Calculated properties

Be2HP (Cmcm); r2SCAN+rVV10; crystal density: 1.75 g/cm3; E_coh: 3.62 eV per atom